## CdZnTe2 (space group Cm), (010) surface, 4.4 Å film
PBE results
calculated E_g: 2.21 eV

## NiCu₂Au (space group P2/m)
PBEsol results
remark: doubtful: it includes the strain energy of another functional's geometry
ΔE_mix vs. R3̄m NiCu₃ and R3̄m NiAu₃: 10.69 meV atom⁻¹

## Bi₂Sb₂Se₃Te₃(010) surface (space group Cm), 6.3 Å thick
PBE+D3 results
calculated minimum direct band gap: 0.671 eV

## Ga₃P₂N (space group Cmc2₁)
revPBE+D3(BJ) results
remark: doubtful: it includes the strain energy of another functional's geometry
ΔE_mix vs. P63mc GaN and P63mc GaP: 76.62 meV atom⁻¹